Calculated properties

| Crystal | Space group | System | Method | Cleaving energy [J m⁻²] |
|---|---|---|---|---|
| LuScS2Br2 | Pmm2 | sheet, 1 layer | MACE-MPA-0+D3(BJ) (machine-learned potential) | 0.28 |
| Nb2Se3 | P3m1 | sheet, 3 layers | rVV10 | 0.51 |
| VPt4S3Se7 | Cm | sheet, 2 layers | r2SCAN+D3(BJ) | 0.50 |
| Y2GeCl2 | R-3m | sheet, 3 layers | r2SCAN+D3(BJ) | 0.22 |
| CrSCl | P3m1, no. 156 | 2D sheet, N = 3 layers | DFT (LDA) | 0.17 |
| CaI2 | R-3m | sheet, 2 layers | HSE06+D3 | 0.11 |
| WMo2Se4Te2 | Cm, no. 8 | 2D sheet, N = 2 layers | r2SCAN+D3(BJ) | 0.47 |
| W2SeTe3 | Pmc21 | sheet, 3 layers | rVV10 | 0.48 |
| ordered AuBr0.5I0.5 | P4_2cm, no. 101 | 2D sheet, N = 4 layers | PET-OMat-S+D3(BJ) (machine-learned potential) | 0.34 |
| TiSnS3Se | Pm, no. 6 | 2D sheet, 1 monolayer | r2SCAN+D3(BJ) | 0.33 |
| HfTa2SnSe8 | P2/m, no. 10 | 2D sheet, N = 2 layers | rVV10 | 0.42 |
| SnS2 | R-3m, no. 166 | 2D sheet, 1 monolayer | r2SCAN+D3(BJ) | 0.28 |
| BiAsSe3 | R3m, no. 160 | 2D sheet, N = 3 layers | rVV10 | 0.45 |
| TlCdF2Br | P4mm, no. 99 | 2D sheet, N = 3 layers | rev-vdW-DF2 | 1.65 |
| tetragonal antiperovskite Li2HOCl | - | 2D sheet, 1 monolayer | SevenNet-l3i5+D3(BJ) (machine-learned potential) | 0.65 |
| Sb2AsS2 | C2/m, no. 12 | 2D sheet, N = 2 layers | r2SCAN+D3(BJ) | 0.56 |
| Cu2ZrS3 | P21/m | sheet, 1 layer | HSE06+D3 | 0.32 |
| Hf2SSe3 | P21/m | sheet, 1 layer | MACE-MPA-0+D3(BJ) (machine-learned potential) | 0.44 |
| WSTe | Pm, no. 6 | 2D sheet, N = 2 layers | PET-OMat-S+D3(BJ) (machine-learned potential) | 0.60 |
| InS | R-3m, no. 166 | 2D sheet, N = 3 layers | HSE06+D3 | 0.20 |
| ScIn2Se4 | R-3m | sheet, 1 layer | DFT (LDA) | 0.32 |
| ScSeCl | Pmmn, no. 59 | 2D sheet, 1 monolayer | HSE06+D3 | 0.19 |
| PtTeCl2 | P-1, no. 2 | 2D sheet, N = 2 layers | rVV10 | 0.43 |
| Hf3S2SeTe3 | R3 | sheet, 2 layers | r2SCAN+D3(BJ) | 0.35 |
| H4NI | P4/nmm, no. 129 | 2D sheet, 1 monolayer | DFT (LDA) | 0.29 |
| LaH2I | P-3m1, no. 164 | 2D sheet, N = 2 layers | rVV10 | 0.29 |
| ZrCl | P-3m1, no. 164 | 2D sheet, 1 monolayer | rVV10 | 0.34 |
| ordered Sb2S0.5Te2.5 | Cm, no. 8 | 2D sheet, N = 2 layers | rVV10 | 0.43 |
| Hf2TaSe6 | R-3, no. 148 | 2D sheet, 1 monolayer | r2SCAN+D3(BJ) | 0.39 |
| InSe2 | C2/m | sheet, 2 layers | HSE06+D3 | 0.25 |
| HfS2Br2 | C2/m, no. 12 | 2D sheet, N = 2 layers | SCAN+rVV10 | 0.20 |
| Li2IrCl6 | R-3, no. 148 | 2D sheet, N = 2 layers | r2SCAN+rVV10 | 0.23 |